First-principles data

1. GaAl5N5As (P3m1): TPSS density of states within about 0.4 eV of the Fermi level 0.091 states/eV per atom
2. trigonal HgZnS$_2$ (P3m1), -1.5% uniaxial deformation along [11-20]: Stillinger-Weber (force field) energy relative to the unstrained cell 1.327 meV/atom, uniaxial stress, positive in tension -1.235 GPa